bare Cu(111) surface, TiBr4 adsorbed on a full inhibitor layer of butanethiol (bound by BuSH → C4H9S* + ½ H2; 6.1 per nm²), less one molecule per cell,, 1.48 nm² supercell, gas pressure 10 Pa by transition-state theory on optB88-vdW//r2SCAN+rVV10 (remark: not checked against measurements; with estimated vibrations) => common logarithm of the fraction of sites occupied by the intact molecule at equilibrium at 400 °C, disregarding reactions -6.6